First-principles data

## gas-phase dissociative ionization e⁻ + GeMe3(NiPr2) → GeMe3 + NiPr2⁺ (rearranged) + 2 e⁻
ωB97M-V//ωB97X-D3(BJ) results
remark: not checked against measurements
thermodynamic energy threshold E_thr at 0 K: 7.73 eV

## 3R-molybdenum disulfide [R3m, No. 160], Li_{Mo}
DD-RSH-CAM results
d_min(Li–S), q = -3: 2.46 Å
lithium displacement from the lattice site in the -3 charge state: 0.02 Å